Compound, Symmetry, System, Theory, ²⁷Al quadrupolar coupling constant [MHz], Site spin magnetisation (Voronoi-cell integration) [electrons]
wurtzite AlN, P63mc, "Sc on Al's site next to a vacancy of Al, charge -1, spin 1, about Cs symmetry, nucleus: Al with 4 N at 1.87 to 1.90 Å, 1.87 Å from the atom with the most spin, mean of 2 alike", r2SCAN on HSE06 geometries, 3.38, -0.002